According to LDA, YOBr in R-3m has a volume of 20 Å³ per atom.